Computed values

compound; symmetry; case; theory; remark; result
CrIr3; P2/m; -; PBEsol; "not the ground state; doubtful: it relaxed to a cell whose proportions differ from the given one's by over 8%"; "N(E) within ~0.4 eV of EF 1.018 states/eV per atom; maximum spin magnetic moment on a single atom 0.626 μ_B"
half-Heusler ScRhTe; -; +2.25% equibiaxial strain in (001); HSE06; -; "theoretical density 7.300 g/cc; ⟨dNN⟩ 2.731 Å; shortest bond length from Rh to its first coordination sphere 2.731 Å; longest Rh–neighbour distance in the first coordination sphere 2.731 Å; strain perpendicular to the (001) plane -1.962 %"
TaNbCuAl3; R3m; +2% uniaxial deformation along [1-100]; r2SCAN; -; softest optical mode frequency at q = 0 (negative if unstable) 119.9 cm⁻¹
Hg6BeS2Se5; R3m; -; PBEsol; -; softest optical mode frequency at q = 0 (negative if unstable) 14.41 cm⁻¹